DFT results

| Compound | Symmetry | Case | Functional | Remark | Result |
|---|---|---|---|---|---|
| Fe3Ni4Ga | I4/mmm | Ga(Fe)× center (next to 4 Ga and 8 Ni), supercell of 32 atoms | r2SCAN | - | average outward relaxation of the first-neighbor shell around the defect 0.014 Å; maximum host-atom displacement 0.036 Å |
| Y5Ge3 | Fmmm | C(i)× center, Y-rich environment, 32 atoms per supercell | LDA | doubtful: it includes the strain energy of another functional's geometry | formation enthalpy 0.25 eV |
| Ba2SrCaTe4 | P2/m | - | PBEsol | - | bulk modulus K 35 GPa |
| YFe2BSi | I4mm | V(B)× center, supercell of 25 atoms | r2SCAN | - | mean density of states in a window of roughly ±0.4 eV centred on EF 0.547 states/eV per atom; spin polarization P close to the Fermi level -2.11 %; net spin magnetisation per cell 21.86 μB; highest spin moment of any atom 2.459 μB |